Calculated properties

We ran DD-RSH-CAM with spin-orbit coupling on InGaAl2Te6 (P1) and found that its computed electronic band gap is 1.5 eV.
When Mg<sub>5</sub>Zn<sub>3</sub>O<sub>8</sub> (P4/mmm, No. 123) is calculated with HSE06, the computed electronic band gap is 3.9 eV.
When AgTaTeO6 (P312) is calculated with HSE06, the computed electronic band gap is 2.0 eV.
We ran HSE06 on Ca<sub>3</sub>GdCuPd<sub>11</sub>O<sub>16</sub> (Cm, No. 8) and found that its computed electronic band gap is 0.0 eV.